Computed values

| Compound | Symmetry | System | Theory | Remark | Result |
|---|---|---|---|---|---|
| Ti2Ni | Fd-3m | Hf substituting for Ti (6-fold site), 1 in 16 | HSE06 | - | density of states within about 0.4 eV of the Fermi level 0.439 states/eV per atom |
| TiAl | P3m1 | Al_i^×, 40-atom host supercell | HSE06 | - | density of states within about 0.4 eV of the Fermi level 0.589 states/eV per atom |
| Mg3Y3Au2Ga | P-62m | Au_Y^×, 27-atom host supercell | HSE06 | - | density of states within about 0.4 eV of the Fermi level 0.507 states/eV per atom |
| hexagonal Sb2Te | P-3m1 | - | r2SCAN+D3(BJ)-ATM | - | density of states within about 0.4 eV of the Fermi level 0.152 states/eV per atom |
| AlB2-type TiB2 | - | Zn_Ti, 1 of 8 replaced | PBEsol | - | density of states within about 0.4 eV of the Fermi level 0.175 states/eV per atom |
| La6RuNi4Al3Sn | P-6m2 | - | vdW-DF-cx | - | density of states within about 0.4 eV of the Fermi level 0.880 states/eV per atom |
| K3TiNb2O9 | P-3m1 | Ti_Nb^×, 30-atom host supercell | HSE06 | - | density of states within about 0.4 eV of the Fermi level 0.371 states/eV per atom |
| NbW3S3Se5 | Cm | neutral W vacancy (site 2 of 3), 24-atom cell | HSE03 | doubtful: the cell, or its vacuum, may be too small for this result | density of states within about 0.4 eV of the Fermi level 0.077 states/eV per atom |
| In2Al4N3P3 | P1 | Sn_In (site 1 of 2), 1 of 4 replaced | r²SCAN | - | density of states within about 0.4 eV of the Fermi level 0.129 states/eV per atom |
| Hf4NiSn | P4/mcc | - | BEEF-vdW | - | density of states within about 0.4 eV of the Fermi level 1.084 states/eV per atom |
| Pt2Ni12Si7 | P-6 | Va_Pt^× (site 2 of 2), 42-atom host supercell | TM | - | density of states within about 0.4 eV of the Fermi level 0.451 states/eV per atom |
| L12 TiIr3 | - | As_Ir, 1 of 24 replaced | vdW-DF2 | - | density of states within about 0.4 eV of the Fermi level 0.620 states/eV per atom |
| CoPt2Ni2 | I4mm | Pb_Pt (next to 4 Co, 4 Ni and 4 Pt), 1 of 10 replaced | r2SCAN+rVV10 | - | density of states within about 0.4 eV of the Fermi level 0.919 states/eV per atom; spin polarisation near the Fermi level -62.91 %; net spin moment of the cell 20.53 μB; largest spin moment on one atom 2.090 μB |
| Mn2RuZnN | P4/mmm | Co_Zn, 1 of 8 replaced | PBEsol | - | density of states within about 0.4 eV of the Fermi level 0.721 states/eV per atom; spin polarisation near the Fermi level -4.29 %; net spin moment of the cell 1.156 μB; largest spin moment on one atom 2.154 μB |
| Ti3O4 | I4/mmm | S_O (4-fold site), 1 of 20 replaced | r2SCAN+D3(BJ)-ATM | - | density of states within about 0.4 eV of the Fermi level 0.392 states/eV per atom |
| Sc4InBiO | P21/m | Va_Sc^× (site 3 of 3), 28-atom host supercell | r²SCAN | - | density of states within about 0.4 eV of the Fermi level 0.703 states/eV per atom |